According to GGA-PBEsol, CaBi₂TiO₆ (calcium bismuth titanium oxide) (#146) (under 8 GPa) has a volume of 12.8 Å³ per atom.

At the r²SCAN+D3(BJ) level, ScSbSeTe₂ (#166) shows a volume of 29.2 Å³ per atom.

At the GGA-PBEsol level, Nb2PdSe4 (C2/m) shows a volume of 19.2 Å³ per atom.

According to GGA-PBEsol, intermetallic Pt₃Co₅Pd₂ (#156) has a volume of 12.9 Å³ per atom.

According to r²SCAN, CoPtNi₂Si₄ (cobalt platinum nickel silicide) (#6) (+1% [100] uniaxial strain) has a volume of 12.6 Å³ per atom.

At the r²SCAN level, Fe₂S₃N (#12) (ordered C2/m structure with 0% unlike-atom pairs) shows a volume of 13.0 Å³ per atom.

According to r²SCAN, intermetallic AuCu₂Sn₄ (#166) has a volume of 21.2 Å³ per atom.

At the GGA-PBEsol level, PdNi3B2 (Fmm2) (+1% uniaxial strain along [100]) shows a volume of 9.3 Å³ per atom.

At the CHGNet 0.3.0 (machine-learned potential) level, Ta₂MoO₈ (tantalum molybdenum oxide) (#35) shows a volume of 14.3 Å³ per atom.

According to r²SCAN, intermetallic Ru₉Pt (#187) has a volume of 13.7 Å³ per atom.

According to HSE06+D3, C2H8INOGe (P-1) (at 4.5 GPa) has a volume of 9.9 Å³ per atom.

According to MS0, intermetallic Co₃Pd (#187) (ferromagnetically ordered) has a volume of 12.1 Å³ per atom.

According to GGA-PBEsol, Si₂C₃ (#160) (under 2 GPa) has a volume of 9.3 Å³ per atom.

According to MACE-MPA-0 (machine-learned potential), Ru₃CoNiSi₅ (ruthenium cobalt nickel silicide) (#99) (under 8 GPa) has a volume of 11.6 Å³ per atom.

According to SevenNet-0 (machine-learned potential), TiAlO₃ (titanium aluminum oxide) (#148) has a volume of 9.7 Å³ per atom.

According to r²SCAN+rVV10, ZrS₂ (zirconium disulphide) (#186) ((0001)-plane biaxial strain: -1%) has a volume of 22.8 Å³ per atom.